CoSi2 in Fm-3m, Ru on Si's site | RPBE (remark: not checked against measurements) | relative formation energy of Ru (most stable site = 0) under extreme Co-rich conditions, at which a native defect forms at no energy cost: 0.79 eV | relative formation energy of Ru (most stable site = 0) under extreme Si-rich conditions, at which a native defect forms at no energy cost: 1.67 eV | defect formation energy relative to the lowest-energy Ru site, with chemical potentials halfway between their extremes: 1.01 eV
zirconium trialuminide in I4/mmm, no. 139, ruthenium-on-aluminum substitution, Al(4d) site in the D0_23 phase | RPBE (remark: not checked against measurements) | relative formation energy of Ru (most stable site = 0) under extreme Al-rich conditions, at which a native defect forms at no energy cost: 1.46 eV | relative formation energy of Ru (most stable site = 0) under extreme Zr-rich conditions, at which a native defect forms at no energy cost: 0.04 eV | defect formation energy relative to the lowest-energy Ru site, with chemical potentials halfway between their extremes: 0.04 eV